DFT results

Crystal & Space group & System & Functional & Remark & Result \\
\hline
Mg4 O9 Ta2 & P63/m & - & HSE06+BSE & - & excitation energy of the lowest-lying bright excitonic state 5.304 eV; n at 589 nm including e–h interaction 1.989 \\
Ca2 F6 Sr1 & P-31m & - & G0W0+BSE & - & excitation energy of the lowest-lying bright excitonic state 9.427 eV; n at 589 nm including e–h interaction 1.429 \\
M'-yttrium tantalate & - & under biaxial strain of -2% in the (100) plane & HSE06+BSE & doubtful: the result may have an error that comes from the set-up or the analysis & excitation energy of the lowest-lying bright excitonic state 5.150 eV \\
ZnO2 & Pa-3 & +1% biaxial strain in the (110) plane & G0W0+BSE & doubtful: the k-points may have missed a band edge, or a crossing of bands & excitation energy of the lowest-lying bright excitonic state 4.505 eV \\
Ca1 In2 O6 Ti1 & R3 & P = 6 GPa & HSE06+BSE & - & excitation energy of the lowest-lying bright excitonic state 4.078 eV; n at 589 nm including e–h interaction 2.248 \\